DFT results

compound, space group, theory, real part of the dielectric function at 633 nm, ε″(633 nm)
Mo3Nb2Ti2, C2/m, DFT-r2SCAN, -4.3, 28
In3AuYb3Ge2, P-62m, DFT-r2SCAN, 4.2, 28